{"formula": "Sb(BF4)F4", "sg": "Cmcm", "case": "neutral B vacancy", "xc": "r2SCAN+rVV10", "total magnetic moment change ΔM upon vacancy formation [Bohr magnetons]": 1}
{"formula": "BeCdGe2As4", "sg": "I-4, No. 82", "case": "neutral Cd vacancy (V_Cd)", "xc": "DFT (r2SCAN)", "total magnetic moment change ΔM upon vacancy formation [Bohr magnetons]": 0.00}
{"formula": "ZnInAsTe", "sg": "R3m, No. 160", "case": "neutral In vacancy (V_In)", "xc": "r2SCAN+rVV10", "total magnetic moment change ΔM upon vacancy formation [Bohr magnetons]": 1.39}
{"formula": "Ba8Nb7O24", "sg": "P-3m1", "case": "neutral O vacancy", "xc": "DFT (r2SCAN)", "total magnetic moment change ΔM upon vacancy formation [Bohr magnetons]": 0.58}
{"formula": "rhombohedral BiFeO3", "sg": "R3c", "case": "neutral Fe vacancy", "xc": "r2SCANh", "total magnetic moment change ΔM upon vacancy formation [Bohr magnetons]": 2}
{"formula": "AgZn2GaSe4", "sg": "I-42m", "case": "neutral Se vacancy", "xc": "hybrid DFT (HSE06)", "total magnetic moment change ΔM upon vacancy formation [Bohr magnetons]": 0.00}
{"formula": "InSbSe", "sg": "Pbam, No. 55", "case": "neutral In vacancy (V_In)", "xc": "r2SCAN+rVV10", "total magnetic moment change ΔM upon vacancy formation [Bohr magnetons]": 0.00}
{"formula": "Y4Zr3O12", "sg": "P1, No. 1", "case": "neutral O vacancy (V_O)", "xc": "hybrid DFT (HSE06)", "total magnetic moment change ΔM upon vacancy formation [Bohr magnetons]": 0.00}
{"formula": "AlSiCN", "sg": "P3m1, No. 156", "case": "neutral N vacancy (V_N)", "xc": "DFT (r2SCAN)", "total magnetic moment change ΔM upon vacancy formation [Bohr magnetons]": 1}
{"formula": "Dy2Ta3Ge4", "sg": "P2_1/c, No. 14", "case": "neutral Ta vacancy (V_Ta)", "xc": "DFT (r2SCAN)", "remark": "4f moments left out", "total magnetic moment change ΔM upon vacancy formation [Bohr magnetons]": 0.00}
{"formula": "Hf2TiN3", "sg": "I4/mmm", "case": "neutral N vacancy", "xc": "DFT (r2SCAN)", "total magnetic moment change ΔM upon vacancy formation [Bohr magnetons]": 0.00}
{"formula": "CaNi3", "sg": "P6_3/mmc, No. 194", "case": "neutral Ni vacancy (V_Ni)", "xc": "DFT (r2SCAN)", "total magnetic moment change ΔM upon vacancy formation [Bohr magnetons]": 0.61}
{"formula": "AgCuCdSiTe4", "sg": "I-4", "case": "neutral Cu vacancy", "xc": "DFT (r2SCAN)", "total magnetic moment change ΔM upon vacancy formation [Bohr magnetons]": 0.00}
{"formula": "K3AuTe", "sg": "Pnma, No. 62", "case": "neutral K vacancy (V_K)", "xc": "DFT (r2SCAN)", "total magnetic moment change ΔM upon vacancy formation [Bohr magnetons]": 0.98}
{"formula": "LaCd3As3", "sg": "Ama2", "case": "neutral Cd vacancy", "xc": "DFT (r2SCAN)", "total magnetic moment change ΔM upon vacancy formation [Bohr magnetons]": 0.00}
{"formula": "Ba2MgTe3", "sg": "Pnma, No. 62", "case": "neutral Te vacancy (V_Te)", "xc": "r2SCAN+rVV10", "total magnetic moment change ΔM upon vacancy formation [Bohr magnetons]": 0.00}
{"formula": "Hf3Zn4Ga4", "sg": "Immm, No. 71", "case": "neutral Hf vacancy (V_Hf)", "xc": "DFT (r2SCAN)", "total magnetic moment change ΔM upon vacancy formation [Bohr magnetons]": 0.00}
{"formula": "PdSb2O6", "sg": "P-31m, No. 162", "case": "neutral O vacancy (V_O)", "xc": "DFT (r2SCAN)", "total magnetic moment change ΔM upon vacancy formation [Bohr magnetons]": 0.00}
{"formula": "LiNiSbO4", "sg": "Imma, No. 74", "case": "neutral O vacancy (V_O)", "xc": "r2SCAN+U", "total magnetic moment change ΔM upon vacancy formation [Bohr magnetons]": 0.00}
{"formula": "MnPd2", "sg": "Pnma, No. 62", "case": "neutral Mn vacancy (V_Mn)", "xc": "DFT (r2SCAN)", "total magnetic moment change ΔM upon vacancy formation [Bohr magnetons]": 4.92}
{"formula": "CsBiZnTe3", "sg": "Cmcm", "case": "neutral Te vacancy", "xc": "r2SCAN+rVV10", "total magnetic moment change ΔM upon vacancy formation [Bohr magnetons]": 0.04}
{"formula": "CsAlO2", "sg": "Fd-3m", "case": "neutral Al vacancy", "xc": "r2SCAN+rVV10", "total magnetic moment change ΔM upon vacancy formation [Bohr magnetons]": 3}
{"formula": "Ba2CdP2", "sg": "Cmc2_1, No. 36", "case": "neutral Cd vacancy (V_Cd)", "xc": "DFT (r2SCAN)", "total magnetic moment change ΔM upon vacancy formation [Bohr magnetons]": 0.92}
{"formula": "Hf3ZrN3", "sg": "I-43m", "case": "neutral N vacancy", "xc": "DFT (r2SCAN)", "total magnetic moment change ΔM upon vacancy formation [Bohr magnetons]": -2.79}